With r²SCAN+rVV10, we obtain for NaCl-type ZnO with Ce on 4.17% of cation sites, compensated by 4.17% cation-site vacancies (zero stress, one Zn<sub>44</sub>Ce<sub>2</sub>O<sub>48</sub> special quasirandom structure (SQS)) an effective coordination number (ECN) of Ce of 5.6, an average bond length l<sub>av</sub> of Ce of 2.234 Å, an effective coordination number (ECN) of Zn of 5.9, an average bond length l<sub>av</sub> of Zn of 2.126 Å, an effective coordination number (ECN) of O of 5.7 and an average bond length l<sub>av</sub> of O of 2.130 Å. Calculations on Ce:HfO<sub>2</sub> in the antipolar Pbca phase, 6.25 cation% Ce (epitaxial constraint: polar phase (001), biaxial strain +3%, orientation of lowest energy for this phase, 1 SQS, Hf<sub>30</sub>Ce<sub>2</sub>O<sub>64</sub>) with r²SCAN+rVV10 yield an effective coordination number (ECN) of Ce of 6.7, an average bond length l<sub>av</sub> of Ce of 2.283 Å, an effective coordination number (ECN) of Hf of 6.8, an average bond length l<sub>av</sub> of Hf of 2.158 Å, an effective coordination number (ECN) of O of 3.4 and an average bond length l<sub>av</sub> of O of 2.161 Å.